Simulation summary

Q: What does HSE06 give for CrGe₂ (I4/mmm, tetragonal)?
A: The bulk modulus is 170 GPa.

Q: What does PET-OMat-S (machine-learned potential) give for MgNi₂In (P4/mmm, tetragonal)?
A: The bulk modulus is 107 GPa.

Q: What does PET-OMAD-S (machine-learned potential) give for Na₂CdGeTe₂Se₂ (C2, monoclinic)?
A: The bulk modulus is 26 GPa.

Task: estimate the SevenNet-0 (machine-learned potential) result for Cs2RbGaF6 (R-3).
Answer: bulk modulus 31 GPa

Q: What does LDA give for Ba₃CaSe₄ (Cmmm, orthorhombic)?
A: The bulk modulus is 46 GPa.

Task: estimate the r2SCAN result for FeCuB2 (Imm2).
Answer: bulk modulus 211 GPa

Q: What does PBEsol give for Ni₄NbWAl₆ (C2/m, monoclinic)?
A: The bulk modulus is 168 GPa.

Q: What does PET-OMAD-S (machine-learned potential) give for Ca3PBr3 (Pm-3m)?
A: The bulk modulus is 41 GPa.